Calculated properties

With PBEsol+DMFT, we obtain for orthorhombic Co5AlTa2 (C222, #21) a calculated Eg of 0.00 eV.